Simulation summary

crystal, space group, system, functional, remark, result
NiO (100), Fm-3m, -, the study of adsorption in HSE06 (starting from r2SCAN's structures), -, oxygen adsorption energy calculated with the HSE06 hybrid functional 3.85 eV; ΔE_ads(OH) at the HSE06 level 1.94 eV; HSE06-calculated ΔE_O* − ΔE_OH* 1.91 eV
BaSiAs2 (110), I-42d, -, the study of adsorption in HSE06 (starting from r2SCAN's structures), -, oxygen adsorption energy calculated with the HSE06 hybrid functional -1.02 eV; sulfur adsorption energy calculated with the HSE06 hybrid functional -0.99 eV; E_ads(O) − E_ads(S) (HSE06) -0.03 eV
NaNb9C6Se6 (0001), P-31m, -, the study of adsorption in HSE06 (starting from r2SCAN's structures), -, oxygen adsorption energy calculated with the HSE06 hybrid functional 2.23 eV
ordered Ge0.75Si0.25 (102), I-42d, -, the study of adsorption in HSE06 (starting from r2SCAN's structures), -, oxygen adsorption energy calculated with the HSE06 hybrid functional -0.13 eV
Pd2Hg2Al, Cmmm, (010) surface, the study of adsorption in HSE06 (starting from r2SCAN's structures), -, oxygen adsorption energy calculated with the HSE06 hybrid functional 2.47 eV
AgZn2InSe4 (001), I-42m, -, the study of adsorption in HSE06 (starting from r2SCAN's structures), -, oxygen adsorption energy calculated with the HSE06 hybrid functional 2.51 eV; sulfur adsorption energy calculated with the HSE06 hybrid functional 0.95 eV; E_ads(O) − E_ads(S) (HSE06) 1.56 eV
KNb12C8Se8 (0001), P3m1, -, the study of adsorption in HSE06 (starting from r2SCAN's structures), on one of two sides that nearly tie, oxygen adsorption energy calculated with the HSE06 hybrid functional 2.59 eV
Sc4HfN5, I4/mmm, (001) surface, the study of adsorption in HSE06 (starting from r2SCAN's structures), -, oxygen adsorption energy calculated with the HSE06 hybrid functional 0.02 eV
Y2Se3 (010), Fddd, -, the study of adsorption in HSE06 (starting from r2SCAN's structures), -, oxygen adsorption energy calculated with the HSE06 hybrid functional 1.16 eV; sulfur adsorption energy calculated with the HSE06 hybrid functional -0.08 eV; E_ads(O) − E_ads(S) (HSE06) 1.24 eV
Ag2HgGeTe4, I-4, (110) surface, the study of adsorption in HSE06 (starting from r2SCAN+rVV10's structures), -, oxygen adsorption energy calculated with the HSE06 hybrid functional 1.75 eV; sulfur adsorption energy calculated with the HSE06 hybrid functional 0.60 eV; E_ads(O) − E_ads(S) (HSE06) 1.15 eV
Sr3BN3 (110), P4/mmm, -, the study of adsorption in HSE06 (starting from r2SCAN+rVV10's structures), -, oxygen adsorption energy calculated with the HSE06 hybrid functional 0.32 eV; sulfur adsorption energy calculated with the HSE06 hybrid functional -1.82 eV; E_ads(O) − E_ads(S) (HSE06) 2.14 eV
Sc2NiAs, Pmmn, (001) surface, the study of adsorption in HSE06 (starting from r2SCAN's structures), on one of two sides that nearly tie, oxygen adsorption energy calculated with the HSE06 hybrid functional 0.40 eV